Q: What does PBEsol + Landauer transport give for O at the bcc W Σ19(116)[1-10] STGB (interstitial occupancy, solute areal density of 1.62×10¹⁴ cm⁻²) (remark: the same calculation in r2SCAN missed its lab check on pure metals' clean boundaries; the functionals differ widely on the added resistance; may not be converged)?
A: The solute contribution to the specific grain boundary resistance is 0 fΩ m², the area-specific resistance is 1.19 fΩ m², the mean probability of electron backscattering at the interface is 53.3 % and the Landauer conductance per unit area is 0.4484 ×10¹⁵ S/m².

Task: estimate the r2SCAN + Landauer transport result for Co in the Σ17 (410)[001] symmetrical tilt grain boundary of fcc Cu (on Cu sites, solute coverage 3.79 atoms/nm²) (remark: this method missed its lab check on pure metals' clean boundaries; the functionals differ widely on the added resistance; what a magnetic solute adds depends strongly on the functional; may not be converged).
Answer: solute contribution to the specific grain boundary resistance 0.031 fΩ m², area-specific resistance 0.160 fΩ m², mean probability of electron backscattering at the interface 15.4 % and Landauer conductance per unit area 0.9606 ×10¹⁵ S/m²

Q: What does PBEsol + Landauer transport give for Ta at the Σ9 (221)[1-10] symmetric tilt boundary in face-centred cubic Ir (on Ir sites, solute coverage 1.13 atoms/nm²) (remark: the same calculation in r2SCAN missed its lab check on pure metals' clean boundaries; may not be converged)?
A: The solute contribution to the specific grain boundary resistance is 0.058 fΩ m², the area-specific resistance is 0.669 fΩ m², the mean probability of electron backscattering at the interface is 56.9 % and the Landauer conductance per unit area is 0.8514 ×10¹⁵ S/m².

Q: What does PBEsol + Landauer transport give for molybdenum at a coherent Σ3 (111)[1-10] twin boundary in face-centered cubic rhodium (on Rh sites, solute coverage 3.2 atoms/nm²) (remark: the same calculation in r2SCAN missed its lab check on pure metals' clean boundaries; may not be converged)?
A: The solute contribution to the specific grain boundary resistance is 0.132 fΩ m², the area-specific resistance is 0.210 fΩ m², the mean probability of electron backscattering at the interface is 31.6 % and the Landauer conductance per unit area is 1.504 ×10¹⁵ S/m².